Calculated properties

formula  case  functional  remark  result
a-HfO2 (6.7 OH/nm²)  F atom (bonded to Cl, and to Hf of the surface) of intact adsorbed ClF3, 0.84 nm⁻² coverage  HSE06 ΔSCF on r2SCAN+rVV10 geometries  not checked against measurements; one small patch, and a learned potential made the glass; at best metastable, as a reacted form is lower; less sure, as electrons probably drifted into a level that the hole pulls down  F 1s XPS chemical shift with respect to the F atom of gas-phase ClF3 that is bound to Cl and lies 1.71 Å from its non-hydrogen neighbour -3.24 eV
the reaction Ta(C2H5)(CH3)3Cl* → Ta(CH3)3Cl* + C2H5* on Al-terminated Al3Ta(110)  -  harmonic transition-state theory on rev-vdW-DF2  this method missed its lab check on barriers  log10(k_f/s⁻¹) at 200 °C 8.9; log10(k_f/s⁻¹) at 300 °C 9.5; log10(k_f/s⁻¹) at 400 °C 10.0; log10 of the reverse rate constant in s⁻¹ at 300 °C, per site at unit coverages -0.7